We ran r²SCAN on Ba3AlSb2SO8 (Cm) (middle pair) and found that its electronic density of states near the Fermi level (within about 0.4 eV) is 0.090 states/eV per atom.
We ran r²SCAN on a Ge-on-As substitution (next to 1 As, 2 Co and 1 Fe) in FeCoAs4 (P2/m, #10) (site fraction 1/16) (remark: doubtful: the average over energy may be far from the value at the Fermi level itself, and can even change the other way) and found that its electronic density of states near the Fermi level (within about 0.4 eV) is 0.209 states/eV per atom.
When the neutral In self-interstitial in Sr3Ag2In9 (C2/m, #12) (28-atom supercell) is calculated with r²SCAN+D3(BJ), the electronic density of states near the Fermi level (within about 0.4 eV) is 0.311 states/eV per atom.
When a neutral Ba monovacancy in Ba2Pd3AgIn4 (C222, #21) (30-atom supercell) is calculated with AM05, the electronic density of states near the Fermi level (within about 0.4 eV) is 0.559 states/eV per atom.
We ran GGA-PBEsol on a Sn-on-Ge substitution in Hf3Ti2Ge3 (P63/mcm, #193) (site fraction 1/12) and found that its electronic density of states near the Fermi level (within about 0.4 eV) is 0.571 states/eV per atom.
We ran HSE on a Pb-on-Si substitution in Co2ZrSi2 (I4/mmm, #139) (site fraction 1/10) and found that its electronic density of states near the Fermi level (within about 0.4 eV) is 0.313 states/eV per atom.
When the neutral Hf self-interstitial in BaHfAs2 (P63/mmc, #194) (32-atom supercell) is calculated with r²SCAN, the electronic density of states near the Fermi level (within about 0.4 eV) is 0.274 states/eV per atom.
When a neutral Al monovacancy (site 2 of 5) in La2GaAl7 (P-4m2, #115) (30-atom supercell) is calculated with GGA-PBEsol, the electronic density of states near the Fermi level (within about 0.4 eV) is 0.471 states/eV per atom.
When Y3ScAl4 (Im-3m) is calculated with MN15-L, the electronic density of states near the Fermi level (within about 0.4 eV) is 0.357 states/eV per atom.
When Hf substituting for Nb (8-fold site) in Nb5Si3 (P63/mcm) (10% Hf) is calculated with r²SCAN, the electronic density of states near the Fermi level (within about 0.4 eV) is 0.698 states/eV per atom.
When TiRu2NiAlSi (I4mm, #107) is calculated with DFT-LDA, the electronic density of states near the Fermi level (within about 0.4 eV) is 0.467 states/eV per atom.
When a Cu-on-Au substitution in TiCo4Au (F-43m, #216) (site fraction 1/4) is calculated with GGA-PBEsol, the electronic density of states near the Fermi level (within about 0.4 eV) is 1.269 states/eV per atom, the spin polarisation near the Fermi level is -57.87 % and the maximum local spin moment is 1.270 μB.
We ran r²SCAN on neutral Sc on the Zr site in ScZrS (P4/nmm, #129) (24-atom supercell) and found that its electronic density of states near the Fermi level (within about 0.4 eV) is 0.696 states/eV per atom.
We ran GGA-PBEsol on CdSb2 (I4122, #98) and found that its electronic density of states near the Fermi level (within about 0.4 eV) is 0.209 states/eV per atom.
We ran GGA-PBEsol on Ge substituting for Ga (site 1 of 3) in MnGa (R-3m) (1 in 13) and found that its electronic density of states near the Fermi level (within about 0.4 eV) is 0.867 states/eV per atom, its spin polarisation near the Fermi level is 19.47 %, its net magnetic moment of the simulation cell (spin only) is 23.34 μB and its maximum local spin moment is 2.143 μB.
When Y2Pt3PdGa2 (P3m1, #156) is calculated with r²SCAN, the electronic density of states near the Fermi level (within about 0.4 eV) is 0.470 states/eV per atom.
We ran HSE on Zr substituting for Ti in TiV5 (C2/m) (1 in 4) and found that its electronic density of states near the Fermi level (within about 0.4 eV) is 0.912 states/eV per atom.
When Ba2Ti5O9 (P4/mmm, #123) is calculated with HISS, the electronic density of states near the Fermi level (within about 0.4 eV) is 0.228 states/eV per atom.
When a Li-on-Pd substitution in ErPdCu4 (F-43m, #216) (site fraction 1/4) is calculated with r²SCAN, the electronic density of states near the Fermi level (within about 0.4 eV) is 0.734 states/eV per atom, the spin polarisation near the Fermi level is -34.92 %, the net magnetic moment of the simulation cell (spin only) is 12.51 μB and the maximum local spin moment is 2.931 μB.
When WGeSi (Fmm2, #42) is calculated with DFT-LDA, the electronic density of states near the Fermi level (within about 0.4 eV) is 0.204 states/eV per atom.
When an In-on-Al substitution in L21 TiCu2Al (site fraction 1/8) is calculated with r²SCAN, the electronic density of states near the Fermi level (within about 0.4 eV) is 0.426 states/eV per atom.
We ran r²SCAN on a Cd-on-Zn substitution (site 1 of 3) in CaZn11 (I41/amd, #141) (site fraction 1/22) and found that its electronic density of states near the Fermi level (within about 0.4 eV) is 0.184 states/eV per atom.
When an Al-on-Ga substitution in SrMgPd2Ga (I-4m2, #119) (site fraction 1/5) is calculated with HSE, the electronic density of states near the Fermi level (within about 0.4 eV) is 0.392 states/eV per atom.
We ran r²SCAN+D3(BJ) on a Bi-on-S substitution in V2CS2 (R-3m, #166) (site fraction 1/14) and found that its electronic density of states near the Fermi level (within about 0.4 eV) is 0.385 states/eV per atom.